crystal & symmetry & theory & result \\
\hline
BaFS2Sb & P-1 & r²SCAN+rVV10 & Ba 5p electron count per atom (filled states) 6.0; VBM-referenced center of mass of the occupied Ba 5p partial DOS -10.90 eV; Sb 5s electron count per atom (filled states) 1.8; VBM-referenced center of mass of the occupied Sb 5s partial DOS -7.99 eV; Sb 5p electron count per atom (filled states) 2.2; VBM-referenced center of mass of the occupied Sb 5p partial DOS -2.81 eV \\
AlGe2MgY & P3m1 & r2SCAN meta-GGA & imaginary part of the interband dielectric function at 0.5 eV 1.4; imaginary part of the interband dielectric function at 0.75 eV 0.49; imaginary part of the interband dielectric function at 1 eV 7.4; imaginary part of the interband dielectric function at 1.25 eV 18; imaginary part of the interband dielectric function at 1.5 eV 19; imaginary part of the interband dielectric function at 2 eV 16 \\
Ca3Mn3N5 & P-1 & r²SCAN shifted to the HSE06 gap & refractive index n at 59° from [010] (λ = 589 nm) 1.90; 589 nm refractive index along an indicatrix axis inclined at 30° to a 3.04; index of refraction at 589 nm for light polarized 27° from the c-axis 3.56 \\
Li2TlInCl6 & R-3 & r²SCAN+SOC & VB spin splitting 0.00 meV; linear-in-k valence-band spin-splitting parameter 0.00 eV Å; conduction band spin-splitting energy 0.00 meV; CB spin-splitting coefficient α 0.00 eV Å \\
C6H12BO4N2Br & P1 & r²SCAN+rVV10 & abs(CQ) for Br 27.2 MHz; highest Br NQR frequency 15.1 MHz \\
Sc4GeCAs & I4mm & r2SCAN meta-GGA & bare conduction-electron plasma energy Ep 2.49 eV; lowest plasmon frequency 16.23 eV; solar absorptance of an opaque sample 57 %; visible light transmittance of a 10 nm film 31 %; hyperbolic bandwidth 0.00 eV; mean imaginary part of the interband dielectric function from 800 to 2500 nm 15 \\
In4Ni2Tm5 & Pbam & r2SCAN meta-GGA & plasma frequency 3.09 eV; rms electron group velocity at EF 3.79 ×10⁵ m/s; electrical resistivity times electron MFP 21.5 ×10⁻¹⁶ Ω m²; minimum unscreened plasma frequency 1.80 eV; maximum plasma frequency 4.35 eV; figure of merit ρλ along the optimal transport axis 12.4 ×10⁻¹⁶ Ω m² \\
C8H10Cl2O2Ru & P-1 & r²SCAN+rVV10 & dE_g/dP 11.1 meV/GPa; calculated ∂Eg/∂(ln V) -0.17 eV; calculated direct band gap deformation potential ∂Eg,dir/∂ln V -0.17 eV; bulk modulus under hydrostatic loading 15.6 GPa \\